[r2SCAN] InGaZnO4 quenched into the amorphous state at 3 K ps⁻¹, O atom (bonded to 2 In, 1 Ga and 1 Zn; 3.77 Å from the defect) at an O vacancy holding two H (charge 0; as two H on metals; the missing O was bonded to 1 In, 1 Ga and 2 Zn; nearest metals Ga at 1.9 Å, Zn at 2.2 Å, In at 2.4 Å, Zn at 2.5 Å and Ga at 3.5 Å) (remark: not checked against measurements; a learned potential made the glass; with the core hole its sign may differ): initial-state oxygen 1s core-electron binding energy minus its mean value in the film without defects = 0.66 eV, initial-state O 1s core-level binding energy shift relative to the same atom in the defect-free structure = -0.03 eV